Formula & Method & Remark & Reaction energy with each species adsorbed separately [eV] \\
\hline
reaction MoH2(cyclo[CCHCHCHCH])(Cp)* → MoH2(Cp)* + cyclo[CCHCHCHCH]* on Mo(111) & RPBE//rev-vdW-DF2 & this method puts whole depositions too far uphill & -0.60 \\